Computed values

| Crystal | Symmetry | Functional | Remark | Mixing energy relative to BP and AlP in the P63mc structure [meV per atom] |
|---|---|---|---|---|
| AlBP2 | Pmc21 | WC | doubtful: it includes the strain energy of another functional's geometry | 207.6 |